DFT results

Q: What does PBEsol+DMFT at 600 K give for Li$_2$NiAlO$_4$ (P2/c) (double counting: following, kelvin: 600)?
A: The relative spectral weight of the magnetic ions at the poorer edge of that gap is 44 %.

Q: What does r2SCAN+U give for AgVF$_7$ (P2$_1$/m)?
A: The mass per unit volume is 3.29 g/cm3, the formation energy ΔE$_{cp}$ relative to the most competing phases is 48 meV/atom and the density of states at the Fermi level is 0.30 per eV per atom.